Computed values

Calculations on O at an interstitial site in a-InGaZnO4 (charge -1, with O bonded to Zn at 1.90 Å, Ga at 1.96 Å, In at 2.62 Å) with r2SCAN meta-GGA (remark: a learned potential made the glass) yield a Bader effective charge of that O of -0.95 e.